Calculated properties

With r2SCAN, we obtain for Li2AsPS6 [Cm, No. 8] ((100) plane strained biaxially by +1%) a directional harmonic mean hole mass ⟨1/mh*⟩⁻¹ of 1.132 m₀, a total energy per atom referenced to zero strain of 0.360 meV per atom and a mean in-plane normal stress in the tension-positive convention of 0.329 GPa.
Calculations on ZrSi5N8 [F-43m, No. 216] with PBEsol yield a directional harmonic mean hole mass ⟨1/mh*⟩⁻¹ of 1.408 m₀.
With PBE, we obtain for a freestanding sheet of BiAsSe2Te (-2% in-plane biaxial strain) (remark: doubtful) a directional harmonic mean hole mass ⟨1/mh*⟩⁻¹ of 0.629 m₀.
Calculations on Sr2SnTiO6 [P4/mmm] (at 12 GPa) with LDA yield a directional harmonic mean hole mass ⟨1/mh*⟩⁻¹ of 1.032 m₀.
With LDA, we obtain for lithium niobite (LiNbO2) (uniaxial [0001] strain of -2.4%) a directional harmonic mean hole mass ⟨1/mh*⟩⁻¹ of 0.588 m₀.
Calculations on Mg4SnSiO8 [F-43m, No. 216] with PBEsol (remark: doubtful) yield a directional harmonic mean hole mass ⟨1/mh*⟩⁻¹ of 3.402 m₀.
With PBEsol, we obtain for Cs2HfS3 [P21/m, No. 11] (remark: doubtful) a directional harmonic mean hole mass ⟨1/mh*⟩⁻¹ of 0.819 m₀.
Calculations on a freestanding sheet of SnGeHf2O6 (+1% in-plane biaxial strain) with SCAN yield a directional harmonic mean hole mass ⟨1/mh*⟩⁻¹ of 1.351 m₀.
With GLLB-SC, we obtain for zinc-blende GaAs [F-43m] (at 3 GPa) a directional harmonic mean hole mass ⟨1/mh*⟩⁻¹ of 0.134 m₀. Experimentally, GaAs (F-43m) at ambient pressure has a hole mass of 0.47 m_e.
Calculations on cubic SrZrO3 [Pm-3m] (at 5 GPa) with PBE (remark: doubtful) yield a directional harmonic mean hole mass ⟨1/mh*⟩⁻¹ of 1.264 m₀.
Calculations on HfZr2O6 [C2] (-3% uniaxial strain along [001], other dimensions held) with PW91 (remark: doubtful) yield a directional harmonic mean hole mass ⟨1/mh*⟩⁻¹ of 1.995 m₀.
Calculations on B2NP [P-6m2, No. 187] with LDA yield a directional harmonic mean hole mass ⟨1/mh*⟩⁻¹ of 0.086 m₀.
With SCAN, we obtain for chalcopyrite MgSiN2 ([001] axis strained by +1%, remaining dimensions unchanged) (remark: doubtful: the differences between the cells may be largely numerical noise or rounding) a directional harmonic mean hole mass ⟨1/mh*⟩⁻¹ of 1.488 m₀.
With r2SCAN, we obtain for In2Al3NAs4 [Cm, No. 8] (remark: doubtful: the gap is so narrow that the bands may be inverted) a directional harmonic mean hole mass ⟨1/mh*⟩⁻¹ of 0.393 m₀.
With PBE, we obtain for GeSi2O6 [C222] (+1.6% uniaxial strain along [001], other dimensions held) (remark: doubtful: the differences between the cells may be largely numerical noise or rounding) a directional harmonic mean hole mass ⟨1/mh*⟩⁻¹ of 2.961 m₀.
Calculations on Ca3ZrSn2O9 [Cmmm, No. 65] with PBEsol (remark: doubtful) yield a directional harmonic mean hole mass ⟨1/mh*⟩⁻¹ of 1.171 m₀.